Q: What does HSE06+BSE give for the scandium gallium aluminum nitride ScGaAl$_{2}$N$_{4}$ (space group P$\bar{4}$2m) (+0.5% biaxial strain in the (001) plane)?
A: The BSE refractive index at 589 nm is 2.429.

Q: What does HSE06+BSE give for tellurium dioxide (space group C2)?
A: The BSE refractive index at 589 nm is 2.401.
When TeO2 (paratellurite, P41212) is measured, the refractive index is 2.41 (single crystal).

Task: estimate the HSE06+BSE result for MgSnO3 (space group R3c).
Answer: BSE refractive index at 589 nm 2.014

Q: What does HSE06+BSE give for Ba$_{3}$SiSe$_{3}$SO (space group Cm)?
A: The BSE refractive index at 589 nm is 2.534.

Q: What does HSE06+BSE give for Zn2SiO4 (space group I-42d)?
A: The BSE refractive index at 589 nm is 1.841.
Measurements on Zn2SiO4 (willemite) find a refractive index of 1.691 (natural mineral).

Task: estimate the HSE06+BSE result for the barium lead lutetium oxide BaPbLu$_{4}$O$_{8}$ (space group Amm2).
Answer: BSE refractive index at 589 nm 2.174

Task: estimate the G0W0+BSE result for Ga2AlN3 (space group P3m1).
Answer: BSE refractive index at 589 nm 2.239

Task: estimate the HSE06+BSE result for the beryllium zinc oxide Be$_{3}$ZnO$_{4}$ (space group I$\bar{4}$2m).
Answer: BSE refractive index at 589 nm 1.815